According to r²SCAN, CdGeLi2 [P-3m1, No. 164] has a mass per unit volume of 4.48 g/cm^3, an energy above the convex hull of competing phases of -25 meV per atom, a cohesive energy (E_coh) of 2.36 eV/atom and a density of states at the Fermi energy of 0.08 per eV per atom. According to r²SCAN, Al5Be4In3S16 [Pm, No. 6] has a mass per unit volume of 3.37 g/cm^3, an energy above the convex hull of competing phases of 24 meV per atom and a cohesive energy (E_coh) of 4.22 eV/atom.